Calculated properties

Q: What does PET-MAD-S 1.6+D3(BJ) (machine-learned potential) give for RbAgH$_{2}$Br$_{4}$ (I222)?
A: The G$_{VRH}$ is 6.83 GPa, the E$_{Hill}$ is 17.76 GPa, the ν (Hill average) is 0.300, the speed of sound (longitudinal, polycrystalline) is 2.455 km s⁻¹, the polycrystalline shear wave velocity is 1.313 km s⁻¹ and the Θ$_{D}$ (elastic) is 145.6 K.

Task: estimate the PET-OMAD-S (machine-learned potential) result for Sc$_{5}$ZrRu$_{6}$ (Immm).
Answer: G$_{VRH}$ 54.90 GPa, E$_{Hill}$ 146.4 GPa, ν (Hill average) 0.333, speed of sound (longitudinal, polycrystalline) 5.238 km s⁻¹, polycrystalline shear wave velocity 2.622 km s⁻¹ and Θ$_{D}$ (elastic) 347.6 K

Task: estimate the SevenNet-0 (machine-learned potential) result for Mg$_{11}$YCu (C2/m).
Answer: G$_{VRH}$ 13.73 GPa, E$_{Hill}$ 36.97 GPa and ν (Hill average) 0.346

Q: What does MACE-MPA-0+D3(BJ) (machine-learned potential) give for Mg$_{5}$HgO$_{6}$ (C2/m)?
A: The G$_{VRH}$ is 81.79 GPa, the E$_{Hill}$ is 207.8 GPa, the highest zone-center phonon frequency of the computed cell is 596.8 1/cm, the ν (Hill average) is 0.270, the speed of sound (longitudinal, polycrystalline) is 6.760 km s⁻¹ and the polycrystalline shear wave velocity is 3.794 km s⁻¹.

Task: estimate the HSE06 hybrid DFT result for SrCaPt6Ga4 (P6/mmm).
Answer: G$_{VRH}$ 74.20 GPa, E$_{Hill}$ 189.6 GPa, C$_{11}$ 236.3 GPa, C$_{12}$ 79.38 GPa, C$_{13}$ 90.55 GPa and C$_{33}$ 293.9 GPa

Task: estimate the PET-OMat-S (machine-learned potential) result for Be$_{2}$Ag$_{4}$SiGeTe$_{8}$ (Amm2).
Answer: G$_{VRH}$ 16.04 GPa, E$_{Hill}$ 42.87 GPa, highest zone-center phonon frequency of the computed cell 429.9 1/cm, ΔE$_{mix}$ vs. I-42m BeAg$_{2}$SiTe$_{4}$ and I-42m BeAg$_{2}$GeTe$_{4}$ 0.734 meV/atom, ν (Hill average) 0.336 and speed of sound (longitudinal, polycrystalline) 3.413 km s⁻¹